Simulation summary

a 6-layer stack of MoS2 in AbA CaC AbA CaC AbA BcB stacking, sites lettered from the bottom, anions in capitals by rev-vdW-DF2 with spin-orbit coupling (remark: not checked against measurements) -> vacuum-aligned VBM at Γ (upper-side vacuum) -5.594 eV, layer 1 contribution to the VBM (layers counted from the bottom) 2 %, layer 2 contribution to the VBM (layers counted from the bottom) 12 %, layer 3 contribution to the VBM (layers counted from the bottom) 25 %, layer 4 contribution to the VBM (layers counted from the bottom) 28 %, layer 5 contribution to the VBM (layers counted from the bottom) 25 %
a bilayer of GaSe-type GaInS2 (S-Ga-In-S from the bottom) in AbbA CbbC stacking, sites lettered from the bottom, anions in capitals by r2SCAN+rVV10 (remark: not checked against measurements) -> highest valence-band energy minus the top-side vacuum energy, at 0.21 of the way from the Γ point to the K point -6.663 eV, layer 1 contribution to the VBM (layers counted from the bottom) 24 %, layer 2 contribution to the VBM (layers counted from the bottom) 76 %, E_C(Γ) − E_vac,top -4.808 eV, share of the CBM partial charge density in layer 1 from the bottom 85 %, share of the CBM partial charge density in layer 2 from the bottom 15 %
ZrSSe (S-Zr-Se from the top) on HfSe2 in the AbC BcA stacking, stacking sequence read from the bottom up, capital letters denote anions, lattice-matched by strain by r2SCAN+rVV10 (remark: not checked against measurements) -> vacuum-aligned VBM at Γ (upper-side vacuum) -5.825 eV, layer 1 contribution to the VBM (layers counted from the bottom) 99 %, layer 2 contribution to the VBM (layers counted from the bottom) 1 %, E_CBM at M w.r.t. the vacuum above the top surface -5.151 eV, share of the CBM partial charge density in layer 1 from the bottom 10 %, share of the CBM partial charge density in layer 2 from the bottom 90 %
bilayer of HfSSe (Se-Hf-S from the bottom) on HfSSe (S-Hf-Se from the bottom) in AbC BcA stacking, stacking listed bottom to top, anions in uppercase by r2SCAN+rVV10 (remark: not checked against measurements) -> vacuum-aligned VBM at Γ (upper-side vacuum) -6.076 eV, layer 1 contribution to the VBM (layers counted from the bottom) 50 %, layer 2 contribution to the VBM (layers counted from the bottom) 50 %, E_CBM at M w.r.t. the vacuum above the top surface -5.032 eV, share of the CBM partial charge density in layer 1 from the bottom 50 %, share of the CBM partial charge density in layer 2 from the bottom 50 %
SnS-type GeTe monolayer, structural relaxation initialized in a polar state by r2SCAN (remark: not checked against measurements; another form is lower than the polar one) -> VBM relative to the vacuum level above -4.341 eV, vacuum-aligned CBM (top-side vacuum reference) -3.304 eV
α-In2Se3-type monolayer of In2SeTe2 (Se-In-Te-In-Te from the bottom), top-tetrahedral reversed form strained to the lattice of the bottom-tetrahedral polar form by HSE06 on r2SCAN+rVV10 geometries (remark: not checked against measurements) -> VBM energy at 0.09 of the Γ→M path referenced to the vacuum level above -4.946 eV, E_C(Γ) − E_vac,top -3.655 eV
bilayer of GaSe-type Ga2SSe (S-Ga-Ga-Se from the bottom) on HfS2 in AbC AccA stacking, stacking sequence read from the bottom up, capital letters denote anions, lattice-matched by strain by r2SCAN+rVV10 (remark: not checked against measurements) -> highest valence-band energy minus the top-side vacuum energy, at 0.17 of the way from the Γ point to the K point -6.084 eV, layer 1 contribution to the VBM (layers counted from the bottom) 12 %, layer 2 contribution to the VBM (layers counted from the bottom) 88 %, E_CBM at M w.r.t. the vacuum above the top surface -4.877 eV, share of the CBM partial charge density in layer 1 from the bottom 99 %, share of the CBM partial charge density in layer 2 from the bottom 1 %
monolayer TaOBrI of NbOI2 type, Br-top and I-bottom, structural relaxation initialized in a polar state by PBEsol (remark: not checked against measurements; it has no polar well) -> VBM relative to the vacuum level above -5.433 eV, vacuum-aligned CBM (top-side vacuum reference) -4.571 eV
SnS-type monolayer Ge2STe with Ge and S in the upper half and Ge and Te in the lower half, structural relaxation initialized in a polar state by HSE06 on r2SCAN+rVV10 geometries (remark: not checked against measurements; another form is lower than the polar one) -> E_V − E_vac(top) at 0.83 along Γ→X -4.612 eV, E_CBM(Y) − E_vac (top side) -3.212 eV
a 6-layer stack of WS2 in AbA BcB AbA CaC BcB CaC stacking, sites lettered from the bottom, anions in capitals by r2SCAN+rVV10 (remark: not checked against measurements) -> vacuum-aligned VBM at Γ (upper-side vacuum) -5.254 eV, layer 1 contribution to the VBM (layers counted from the bottom) 9 %, layer 2 contribution to the VBM (layers counted from the bottom) 37 %, layer 3 contribution to the VBM (layers counted from the bottom) 35 %, layer 4 contribution to the VBM (layers counted from the bottom) 15 %, layer 5 contribution to the VBM (layers counted from the bottom) 4 %
a bilayer of boron phosphide on MoSSe (Se-Mo-S from the bottom) in AbA Ba stacking, sites lettered from the bottom, anions in capitals, strained to a common lattice by rev-vdW-DF2 with spin-orbit coupling (remark: not checked against measurements) -> valence band edge E_v(K) relative to the vacuum above the top surface -5.338 eV, layer 1 contribution to the VBM (layers counted from the bottom) 2 %, layer 2 contribution to the VBM (layers counted from the bottom) 98 %, E_CBM(K) − E_vac (top side) -4.414 eV, share of the CBM partial charge density in layer 1 from the bottom 86 %, share of the CBM partial charge density in layer 2 from the bottom 14 %
NbOI2-type NbOCl2 monolayer, relaxed from an initially polar configuration at a biaxial strain of -2% by PBEsol (remark: not checked against measurements; it has no polar well) -> VBM relative to the vacuum level above -5.919 eV, vacuum-aligned CBM (top-side vacuum reference) -5.271 eV